AlF3(01-12) on a SiO2(001) (I-42d) substrate was studied in r2SCAN+rVV10, where its shortest interfacial contact distance equals 1.67 Å and its interfacial dipole energy equals 0.695 eV.